Computed values

Within r2SCAN on HSE06 geometries, Pt on Si's site in 4H-SiC in P63mc (4H polytype, charge -1, spin 3/2, on the hexagonal site of Si, about C3v symmetry, nucleus: Pt with 4 C at 2.07 to 2.09 Å, part of the defect and with the most spin) (remark: transition-metal guests' couplings missed their lab check; the orbital term is left out, and may be large; in a test radical the isotropic part was over 25% off the all-electron value) is found to have a b(¹⁹⁵Pt) (A_∥ = a_iso + 2b) of -6.50 MHz.

Within DD-PBE0 on HSE06 geometries, a substitutional Pt impurity at the Mg site in magnesium oxide (MgO) (charge +1, spin 1/2, about D4h symmetry, nucleus: Pt with 6 O at 2.06 to 2.26 Å, part of the defect and with the most spin) (remark: transition-metal guests' couplings missed their lab check; the orbital term is left out, and may be large) is found to have a b(¹⁹⁵Pt) (A_∥ = a_iso + 2b) of 239 MHz.